PET-MAD, harmonic, on a structure that the potential relaxed and DFT didn't predicts that Ag4CoS3 (space group Pc) has a MLIP-predicted lowest ω_opt(Γ) (< 0 if imaginary) of 9 1/cm, a ML-potential frequency of the top Gamma-point phonon excluding the LO shift of 413 1/cm, a lowest vibrational wavenumber among modes that double the unit cell (machine-learned force field, negative when imaginary) of -15 1/cm, a most negative phonon frequency (MLIP, 0 if no imaginary modes) of -15 1/cm and an upper limit of the phonon spectrum predicted by an ML potential of 413 1/cm.